Simulation summary

With PBEsol on rescaled r2SCAN geometries, we obtain for the V_Mo–Cl complex in Mo₂C (Pbcn, No. 60) (Cl coordinated by 3 Mo and 4 C, host C displaced from the lattice sites) (remark: not checked against measurements; the lowest interstitial has a host atom off its site, which may take a high barrier to reach; in the undisturbed crystal it would dissolve less, bind to vacancies more strongly and perhaps move faster) a binding energy Eb between the vacancy and the Cl interstitial (zero-point vibrations omitted, positive if binding is favourable) of 4.09 eV and an energy released when the vacancy captures an interstitial Cl atom (positive if exothermic, with r²SCAN zero-point correction) of 4.10 eV.
Calculations on the V_Nb–Cl complex in NbC (Fm3̄m, No. 225) (Cl coordinated by 5 Nb and 9 C, host C displaced from the lattice sites) with RPBE on rescaled r2SCAN geometries (remark: not checked against measurements; the small cell strains the interstitial, raising its energy) yield a binding energy Eb between the vacancy and the Cl interstitial (zero-point vibrations omitted, positive if binding is favourable) of 5.02 eV and an energy released when the vacancy captures an interstitial Cl atom (positive if exothermic, with r²SCAN zero-point correction) of 5.02 eV.
With r2SCAN+rVV10 on rescaled r2SCAN geometries, we obtain for Cl trapped at a vacancy of V in VN (P-6m2) (Cl next to 6 N and 3 V) (remark: not checked against measurements; the lowest interstitial has a host atom off its site, which may take a high barrier to reach; in the undisturbed crystal it would dissolve less, bind to vacancies much more strongly and perhaps move faster; the small cell strains the interstitial, raising its energy) a binding energy Eb between the vacancy and the Cl interstitial (zero-point vibrations omitted, positive if binding is favourable) of 3.81 eV and an energy released when the vacancy captures an interstitial Cl atom (positive if exothermic, with r²SCAN zero-point correction) of 3.85 eV.
Calculations on the V_O–Cl complex in IrO₂ (P4₂/mnm, No. 136) (3 Ir and 5 O around the chlorine atom) with r2SCAN (remark: not checked against measurements) yield a binding energy Eb between the vacancy and the Cl interstitial (zero-point vibrations omitted, positive if binding is favourable) of 6.67 eV and an E_bind(Cl_i–vacancy) incl. ZPE (attraction positive) of 6.67 eV.
Calculations on Cl bound to a monovacancy in Au (Fm3̄m, No. 225) (chlorine with 12 Au in its first coordination shell) with PBEsol on rescaled r2SCAN geometries (remark: not checked against measurements; the small cell strains the interstitial, raising its energy) yield a binding energy Eb between the vacancy and the Cl interstitial (zero-point vibrations omitted, positive if binding is favourable) of 2.85 eV and an energy released when the vacancy captures an interstitial Cl atom (positive if exothermic, with r²SCAN zero-point correction) of 2.88 eV.
With r2SCAN, we obtain for the V_B–Cl complex in HfB₂ (P6/mmm, No. 191) (chlorine with 1 B in its first coordination shell) (remark: not checked against measurements) a binding energy Eb between the vacancy and the Cl interstitial (zero-point vibrations omitted, positive if binding is favourable) of 6.12 eV and an E_bind(Cl_i–vacancy) incl. ZPE (attraction positive) of 6.15 eV.
Calculations on Cl trapped at a vacancy of Si in Ni3Si (Pm-3m) (Cl next to 12 Ni) with PBEsol on rescaled r2SCAN geometries (remark: not checked against measurements; the small cell strains the interstitial, raising its energy) yield a binding energy Eb between the vacancy and the Cl interstitial (zero-point vibrations omitted, positive if binding is favourable) of 5.74 eV and an energy released when the vacancy captures an interstitial Cl atom (positive if exothermic, with r²SCAN zero-point correction) of 5.79 eV.